Simulation summary

r2SCAN+SOC predicts that a neutral I-site vacancy in rhombohedral IMo3S3 [R-3, No. 148] (28-atom supercell, referenced to the pure elements) (remark: doubtful: it includes the strain energy of another functional's geometry) has a formation energy of 2.72 eV. r2SCAN+rVV10 predicts that hexagonal Cr2NRh [P-6m2, No. 187] has a density of states within about 0.4 eV of the Fermi level of 0.836 states/eV per atom. r2SCANh predicts that a neutral Sr-on-Ba antisite in rhombohedral Ba2O6SrU [R-3, No. 148] (30 atoms per supercell) has a calculated widest gap near the Fermi level of 3.572 eV and a calculated gap between filled and empty levels of 3.572 eV. DFT-HSE06 gives a neutral Co-on-Ir antisite in rhombohedral AlCoIrTa [R3m, No. 160] (32 atoms per supercell) a calculated widest gap near the Fermi level of 0.637 eV, a calculated gap between filled and empty levels of 0.637 eV, a net spin moment of the cell of 0.000 μB and a largest spin moment on one atom of 1.898 μB. r2SCAN+SOC predicts that the (100) surface of PtCu2Al [I-4m2] (7.5 Å film) has a work function of 4.67 eV. r2SCAN+rVV10 gives a Zn atom occupying a Na lattice site in rhombohedral I6LaNaTl2 [R3, No. 146] (site fraction 1/4) a net spin moment of the cell of 1 μB and a largest spin moment on one atom of 0.297 μB. HSE12 gives a neutral La vacancy (site 1 of 5) in La14YAl [P4/mmm] (32-atom cell) a density of states within about 0.4 eV of the Fermi level of 1.093 states/eV per atom. optB88-vdW predicts that a neutral Ga-on-S antisite in tetragonal BaCu2GaS4 [I-42m, No. 121] (32-atom supercell, referenced to the pure elements) (remark: doubtful: it includes the strain energy of another functional's geometry) has a formation energy of 2.05 eV. DFT-HSE06 gives the (100) surface of RbCl2 [I4/mmm] (9.0 Å film) a calculated smallest direct gap of 3.559 eV. DFT-PBEsol gives a thin film exposing the (110) face of CaS2Y (approximately 11 Å thick, {100} in cubic notation, with barium replacing the outermost calcium) a density of states within about 0.2 eV of the Fermi level of 0.564 states/eV per atom. BLYP gives tetragonal Co2MoPt [I-4m2, No. 119] a density of states within about 0.2 eV of the Fermi level of 1.125 states/eV per atom, a mean Fermi velocity of 2.479 10⁵ m/s, a spin polarisation near the Fermi level of -31.48 % and a largest spin moment on one atom of 1.075 μB. r2SCAN+rVV10 gives tetragonal Ge2MnSc2(100) [P4/mbm, No. 127] (slab thickness = 6.5 Å) (remark: not the ground state) a work function of 3.35 eV. WC gives orthorhombic CdHf5Si4 [Imma, No. 74] (distant dopant pair) a density of states within about 0.4 eV of the Fermi level of 0.536 states/eV per atom. DFT-PBEsol predicts that Zn substituting for Mg in Ba2MgPtO6 [Fm-3m] (1 in 4) has a density of states within about 0.4 eV of the Fermi level of 0.630 states/eV per atom. r2SCAN+SOC gives HgZn3S3Se [R3m] a hole mass (harmonic mean over directions) of 0.376 m_e. r2SCAN+D3(BJ)-ATM gives a sheet of AsSBr [P21/m] (3 layers) an ionization energy of 6.38 eV.